Computed values

formula	case	functional	remark	Arrhenius activation energy of the reaction from the adsorbed state at 250 °C [eV]	log10 of the pre-exponential factor for the reaction from the adsorbed state in s⁻¹ at 250 °C	lg(k/s⁻¹) for the reaction starting from the adsorbed state, 250 °C	decadic logarithm of the reaction probability per incident molecule at 250 °C
amorphous SiO2 surface with an OH density of 4.1 nm⁻²	reaction O-H* + SiH(NMe2)3 → O-SiH(NMe2)2* + HNMe2 (SiH(NMe2)3 = tris(dimethylamino)silane) at a full inhibitor layer of (dimethylamino)trimethylsilane (bound by SiMe3(NMe2) + H* → SiC3H9* + C2H7N; 2.8 per nm²), less one molecule per cell,, 10 Pa gas pressure, 1.45 nm² cell	transition-state theory on r2SCAN+rVV10	not checked against measurements; a higher saddle may lie on the way; an unconfirmed saddle; one patch of a glass that a learned potential made; the slab has a lower form; with estimated vibrations	0.93	11.3	2.3	-10.4